Q: What does phonons at Γ and the response to a field (r²SCAN+rVV10) give for MoTeS [P-3m1]?
A: The static dielectric constant used in AMSET is 15.1 and the effective polar phonon frequency in energy units is 25 meV.

Task: estimate the phonons at Γ and the response to a field (r²SCAN) result for Li2SnSe3 [Cc].
Answer: static dielectric constant used in AMSET 8.0 and effective polar phonon frequency in energy units 29 meV

Q: What does phonons at Γ and the response to a field (r²SCAN+rVV10) give for Tl2Hg3Te4 [C2/c]?
A: The static dielectric constant used in AMSET is 27.6 and the effective polar phonon frequency in energy units is 9 meV.

Q: What does phonons at Γ and the response to a field (r²SCAN) give for K2AuSb [Cmcm]?
A: The static dielectric constant used in AMSET is 12.2 and the effective polar phonon frequency in energy units is 13 meV.

Task: estimate the phonons at Γ and the response to a field (r²SCAN) result for CdGeO3 [C2/c].
Answer: static dielectric constant used in AMSET 9.6 and effective polar phonon frequency in energy units 49 meV

Q: What does phonons at Γ and the response to a field (r²SCAN+rVV10) give for TlIn5S7 [P21/m] (temperature: 900, bands: hse06, carriers: holes, doping: 19)?
A: The static dielectric constant used in AMSET is 25.0 and the effective polar phonon frequency in energy units is 25 meV.

Task: estimate the phonons at Γ and the response to a field (r²SCAN) result for CuMg2GaSe4 [I-42m].
Answer: static dielectric constant used in AMSET 8.5 and effective polar phonon frequency in energy units 35 meV

Task: estimate the phonons at Γ and the response to a field (r²SCAN+rVV10) result for Mg2ZnSeS2 [Cmc2_1].
Answer: static dielectric constant used in AMSET 7.1 and effective polar phonon frequency in energy units 45 meV

Q: What does phonons at Γ and the response to a field (r²SCAN) give for Mg2SeS [Pna21] (temperature: 600, bands: hse06, carriers: electrons, doping: 19)?
A: The static dielectric constant used in AMSET is 6.6 and the effective polar phonon frequency in energy units is 47 meV.

Q: What does phonons at Γ and the response to a field (r²SCAN) give for CuZn2AlS4 [I-42m]?
A: The static dielectric constant used in AMSET is 8.3 and the effective polar phonon frequency in energy units is 43 meV.

Q: What does phonons at Γ and the response to a field (r²SCAN+rVV10) give for Tl3VSe4 [I-43m]?
A: The static dielectric constant used in AMSET is 20.6 and the effective polar phonon frequency in energy units is 13 meV.

Task: estimate the phonons at Γ and the response to a field (r²SCAN+rVV10) result for Cd3Se2S [Cmc2_1].
Answer: static dielectric constant used in AMSET 9.4 and effective polar phonon frequency in energy units 29 meV

Task: estimate the phonons at Γ and the response to a field (r²SCAN+rVV10) result for Ga4GeSb2Te [I-42m] (temperature: 600, bands: hse06, carriers: holes, doping: 19).
Answer: static dielectric constant used in AMSET 16.4 and effective polar phonon frequency in energy units 24 meV

Task: estimate the phonons at Γ and the response to a field (r²SCAN) result for La3SbN2 [P2_1/m] (temperature: 600, bands: hse06, carriers: electrons, doping: 19).
Answer: static dielectric constant used in AMSET 32.2 and effective polar phonon frequency in energy units 28 meV

Task: estimate the phonons at Γ and the response to a field (r²SCAN+U) result for Ba4Cu2O7 [P21/c].
Answer: static dielectric constant used in AMSET 15.2 and effective polar phonon frequency in energy units 39 meV

Task: estimate the phonons at Γ and the response to a field (r²SCAN+rVV10) result for ordered In0.5Al0.5Sb [P-4m2] (temperature: 600, carriers: electrons, doping: 19).
Answer: static dielectric constant used in AMSET 13.7 and effective polar phonon frequency in energy units 25 meV

Q: What does phonons at Γ and the response to a field (r²SCAN) give for MgP2 [I4_122]?
A: The static dielectric constant used in AMSET is 10.8 and the effective polar phonon frequency in energy units is 31 meV.

Task: estimate the phonons at Γ and the response to a field (r²SCAN+rVV10) result for SrZnO2 [Pnma] (temperature: 300, carriers: electrons, doping: 19).
Answer: static dielectric constant used in AMSET 12.7 and effective polar phonon frequency in energy units 57 meV

Task: estimate the phonons at Γ and the response to a field (r²SCAN+rVV10) result for CdSbP [C2] (temperature: 600, bands: hse06, carriers: electrons, doping: 19).
Answer: static dielectric constant used in AMSET 21.4 and effective polar phonon frequency in energy units 14 meV

Task: estimate the phonons at Γ and the response to a field (r²SCAN+rVV10) result for CaMgS2 [R-3m].
Answer: static dielectric constant used in AMSET 12.3 and effective polar phonon frequency in energy units 47 meV

Q: What does phonons at Γ and the response to a field (r²SCAN+rVV10) give for clinopyroxene MgGeO3 [C2/c]?
A: The static dielectric constant used in AMSET is 8.0 and the effective polar phonon frequency in energy units is 71 meV.

Q: What does phonons at Γ and the response to a field (r²SCAN) give for Cu3VTe4 [P-43m]?
A: The static dielectric constant used in AMSET is 10.8 and the effective polar phonon frequency in energy units is 13 meV.

Q: What does phonons at Γ and the response to a field (r²SCAN+rVV10) give for HfSe2 [P-3m1] (temperature: 600, bands: hse06, carriers: electrons, doping: 19)?
A: The static dielectric constant used in AMSET is 31.3 and the effective polar phonon frequency in energy units is 26 meV.

Task: estimate the phonons at Γ and the response to a field (r²SCAN+rVV10) result for CaIr2P2 [P3_221] (temperature: 600, carriers: electrons, doping: 19).
Answer: static dielectric constant used in AMSET 43.9 and effective polar phonon frequency in energy units 28 meV